- Mg3NbCo8 (P3m1), neutral Co-on-Mg antisite (next to 12 Co, 3 Mg and 1 Nb), 36-atom cell, from the pure elements: GGA-PBEsol E_f 0.80 eV
- MgSc6HfN8 (C2/m, no. 12), neutral nitrogen vacancy (V_N) (next to 2 Hf and 4 Sc), 48-atom supercell, referenced to the pure elements: PET-OMAD-S+D3(BJ) (machine-learned potential) E_f 4.42 eV
- ZrAuGe2 (C2/m, no. 12), neutral gold self-interstitial (Au_i), 32-atom supercell, referenced to the pure elements: optB88-vdW (remark: doubtful: it includes the strain energy of another functional's geometry) E_f 2.59 eV
- MgCu6O8 (Fm-3m, no. 225), neutral magnesium self-interstitial (Mg_i), 30-atom supercell, referenced to the pure elements: r²SCAN E_f -1.32 eV
- AuCu7Sn8 (P2/m, no. 10), neutral copper vacancy (V_Cu) (site 4 of 5), 32-atom supercell, referenced to the pure elements: AM05 (remark: doubtful: it includes the strain energy of another functional's geometry) E_f 0.59 eV
- Na2LaBiTe4 (P2/m, no. 10), neutral sodium vacancy (V_Na) (site 2 of 2), 32-atom supercell, referenced to the pure elements: GAM (remark: doubtful: it includes the strain energy of another functional's geometry) E_f 2.24 eV
- YAuGa6 (P4/mmm), neutral C interstitial, 32-atom cell, from the pure elements: PET-OMat-S (machine-learned potential) E_f 5.09 eV
- Hf3Zr4TiN8 (Cm, no. 8), neutral hafnium antisite on the zirconium site (Hf_Zr) (site 1 of 4), 48-atom supercell, referenced to the pure elements: HSE (remark: doubtful: it includes the strain energy of another functional's geometry) E_f 0.15 eV
- Ga4Al4N7P (Cm, no. 8), neutral aluminum vacancy (V_Al) (site 2 of 4), 32-atom supercell, referenced to the pure elements: PBEsol+D3(BJ) (remark: doubtful: it includes the strain energy of another functional's geometry) E_f 3.13 eV
- K2ZrTaO6 (Fm-3m, no. 225), neutral zirconium vacancy (V_Zr), 40-atom supercell, referenced to the pure elements: r²SCAN E_f 19.42 eV
- In2Al4PSb5 (P1, no. 1), neutral aluminum vacancy (V_Al) (site 4 of 4), 24-atom supercell, referenced to the pure elements: HSE (remark: doubtful: it includes the strain energy of another functional's geometry) E_f 3.48 eV
- Cd3HgTe4 (Pmm2, no. 25), neutral tellurium vacancy (V_Te) (next to 2 Cd and 2 Hg), 32-atom supercell, referenced to the pure elements: GGA-PBEsol E_f 1.91 eV